Simulation summary

At the r2SCAN meta-GGA level, Pr2Te4O11 (C2/c) shows a conduction-band effective mass of 2.00 m_0.
According to r2SCAN meta-GGA, YZnAsO (R-3m) has a conduction-band effective mass of 0.76 m_0.
At the r2SCAN+U level, Mn<sub>5</sub>Si<sub>3</sub>O<sub>12</sub> (I4<sub>1</sub>/a) shows a conduction-band effective mass of 12.00 m_0.
At the r2SCAN meta-GGA level, VTaCu<sub>6</sub>Se<sub>8</sub> (P-4m2) shows a conduction-band effective mass of 1.70 m_0.
At the r2SCAN meta-GGA level, PdAgCsF<sub>6</sub> (P312) shows a conduction-band effective mass of 9.50 m_0.
According to r2SCAN+rVV10, PbO (P63mc) has a conduction-band effective mass of 0.55 m_0.
According to r2SCAN meta-GGA, maghrebite (MgAl<sub>2</sub>(AsO<sub>4</sub>)<sub>2</sub>(OH)<sub>2</sub>·8H<sub>2</sub>O) has a conduction-band effective mass of 0.52 m_0.
At the r2SCAN+rVV10 level, C<sub>8</sub>H<sub>8</sub>O<sub>6</sub>Zn (C2/c) shows a conduction-band effective mass of 4.50 m_0.